Computed values

In3Ga2As2Sb3 (space group R3m) was studied in PBEsol, where its incompressibility equals 50 GPa.